DFT results

Sr3Cd2Sn3 [Cmcm], (010) face by r²SCAN → H2 adsorption energy ΔE_ads in the molecular state from r2SCAN -0.10 eV
CaMo5O8 [P21/c], (011) face by r²SCAN → H2 adsorption energy ΔE_ads in the molecular state from r2SCAN -0.19 eV
PrMg8Zn4 [I4/mmm], (100) face by r²SCAN → H2 adsorption energy ΔE_ads in the molecular state from r2SCAN -0.24 eV
Ca3Pd2O7 [Cmc21], (100) surface by r²SCAN → H2 adsorption energy ΔE_ads in the molecular state from r2SCAN -0.11 eV
Be2Sn2As3P [C2], (20-1) face by r²SCAN → H2 adsorption energy ΔE_ads in the molecular state from r2SCAN -0.06 eV
TiVO3 [R3c], (11-20) face by r²SCAN → H2 adsorption energy ΔE_ads in the molecular state from r2SCAN -0.40 eV
Sc5AsSe4 [I4/m], (001) face by r²SCAN → H2 adsorption energy ΔE_ads in the molecular state from r2SCAN -0.17 eV
Y5AsSe4 [Immm], (010) face by r²SCAN → H2 adsorption energy ΔE_ads in the molecular state from r2SCAN -0.17 eV
Ca2Cu2HfS5 [C2/m], (101) face by r²SCAN → H2 adsorption energy ΔE_ads in the molecular state from r2SCAN -0.22 eV
Nd4Mg7Ge6 [C2/m], (31-4) surface by r²SCAN → H2 adsorption energy ΔE_ads in the molecular state from r2SCAN -0.23 eV
bilayer strontium ruthenate [Cmc21], (100) face by r²SCAN → H2 adsorption energy ΔE_ads in the molecular state from r2SCAN -0.10 eV
rock-salt hafnium carbide [Fm-3m], (100) face by r²SCAN → H2 adsorption energy ΔE_ads in the molecular state from r2SCAN -0.13 eV
LiSc2O3 [Cmmm], (100) face by r²SCAN → H2 adsorption energy ΔE_ads in the molecular state from r2SCAN -0.13 eV
Mg2ZnTe3 [Cc], (010) face by r²SCAN → H2 adsorption energy ΔE_ads in the molecular state from r2SCAN -0.10 eV
Ba4ZnSi3 [Pmm2], (001) face by r²SCAN → H2 adsorption energy ΔE_ads in the molecular state from r2SCAN -0.11 eV
SrCd2 [Imma], (011) face by r²SCAN → H2 adsorption energy ΔE_ads in the molecular state from r2SCAN -0.06 eV
In5P3Te3 [Pc], (010) face by r²SCAN → H2 adsorption energy ΔE_ads in the molecular state from r2SCAN -0.07 eV
Hf2NiP [P21/m], (10-1) face by r²SCAN → H2 adsorption energy ΔE_ads in the molecular state from r2SCAN -0.56 eV
PbSnTe2 [R-3m], (10-14) face by r²SCAN → H2 adsorption energy ΔE_ads in the molecular state from r2SCAN -0.07 eV
Sb(TeO3)Cl [Pnma], (100) face by r²SCAN → H2 adsorption energy ΔE_ads in the molecular state from r2SCAN -0.06 eV
MnCo2Ga4 [P4/mmm], (112) face by r²SCAN → H2 adsorption energy ΔE_ads in the molecular state from r2SCAN -0.69 eV
SrCd2Ge2 [I4/mmm], (103) face by r²SCAN → H2 adsorption energy ΔE_ads in the molecular state from r2SCAN -0.10 eV
Ni4Ta2O9 [P-3c1], (10-12) face by r²SCAN → H2 adsorption energy ΔE_ads in the molecular state from r2SCAN -0.20 eV
magnesium germanium arsenide [I-42d], (102) face by r²SCAN → H2 adsorption energy ΔE_ads in the molecular state from r2SCAN -0.11 eV
Ni5O6 [C2/m], (10-1) face by r²SCAN → H2 adsorption energy ΔE_ads in the molecular state from r2SCAN -0.21 eV
La3SbI3 [I4132], (110) face by r²SCAN → H2 adsorption energy ΔE_ads in the molecular state from r2SCAN -0.21 eV
Sc3AsTe2 [R-3m], (01-12) face by r²SCAN → H2 adsorption energy ΔE_ads in the molecular state from r2SCAN -0.19 eV
Ca2Pd5Au12 [R-3m], (10-11) face by r²SCAN → H2 adsorption energy ΔE_ads in the molecular state from r2SCAN -0.43 eV
CaV3O6 [Immm], (110) surface by r²SCAN → H2 adsorption energy ΔE_ads in the molecular state from r2SCAN -0.13 eV
SrMo5O8 [P21/c], (011) surface by r²SCAN → H2 adsorption energy ΔE_ads in the molecular state from r2SCAN -0.17 eV
Li2Gd2Sb2Se9 [Pbam], (110) face by r²SCAN → H2 adsorption energy ΔE_ads in the molecular state from r2SCAN -0.17 eV
TiCu3Zn [Cmcm], (001) face by r²SCAN → H2 adsorption energy ΔE_ads in the molecular state from r2SCAN -0.42 eV